{"compound": "L12 Pt3In", "method": "r2SCAN", "shear elastic modulus [GPa]": 67.3, "Young's modulus (Y) [GPa]": 183, "Poisson's ratio": 0.36, "mass density [g/cm^3]": 18, "inverse volume compressibility [GPa]": 220, "universal anisotropy index A^U": 0.36, "measured": "density 18.33 g/cm³ (yixunite, given as specific gravity)"}
{"compound": "Y3Zr3Rh9Si2", "space_group": "P-62m", "method": "r2SCAN", "shear elastic modulus [GPa]": 70.0, "Young's modulus (Y) [GPa]": 184, "Poisson's ratio": 0.31, "mass density [g/cm^3]": 8.61, "inverse volume compressibility [GPa]": 164, "universal anisotropy index A^U": 0.02}